formula & symmetry & case & method & compression modulus [GPa] \\
\hline
HfZr3N4 & #221 & on the lattice of HfTi3N4 & r2SCAN & 515 \\